Calculated properties

SiB12C2 [Cm, monoclinic], (31-1) surface plane
functional: DFT-r2SCAN
remark: may be polar
surface energy: 2.52 J/m2

Au2Hf2O5 [P21/c, monoclinic]
functional: r2SCAN+rVV10
theoretical E_g: 0.00 eV

CsKSrSi4 [P213, cubic]
functional: DFT-r2SCAN
ΔE_f: -0.25 eV atom⁻¹

GaMo3N5 [Cm]
functional: DFT-r2SCAN
remark: the magnetic order is undecided
magnetic moment per atom: 0.06 μB/atom

NaAlHfSe4 [C2/m, monoclinic]
functional: DFT-r2SCAN
incompressibility: 35 GPa

AgSi2As3 [Cc, monoclinic], without spin polarization
functional: r2SCAN+rVV10
cell volume per atom: 22.0 Å³/atom

WMn3C [Pm-3m, cubic]
functional: DFT-r2SCAN
shear elastic modulus: 157 GPa
modulus of elasticity in tension: 384 GPa

Sc2CSe [R-3m, rhombohedral], (10-14) surface plane
functional: DFT-r2SCAN
ionization energy: 4.09 eV

LaBiO4 [C2/c, monoclinic]
functional: DFT-r2SCAN
shear elastic modulus: 53 GPa
modulus of elasticity in tension: 138 GPa

Cs4CuGaTe4 [I222]
functional: r2SCAN+rVV10
magnetic moment per atom: 0.00 μB/atom

Sc2Ta2N [C2/m]
functional: DFT-r2SCAN
ΔE_f: -0.84 eV atom⁻¹

Ca4MgNiSi2 [I4/mcm, tetragonal]
functional: DFT-r2SCAN
cell volume per atom: 22.9 Å³/atom